Computed values

hydroxylated m-HfO₂(001) (7.6 bridging OH nm⁻²) after exchange of 7.6 OH nm⁻² for Cl, 1.05 nm² cell by r²SCAN+rVV10 → mean Bader charge (added Cl bonded to 2 Hf) -0.68 e, mean Cl-Hf bond length (added Cl bonded to 2 Hf) 2.618 Å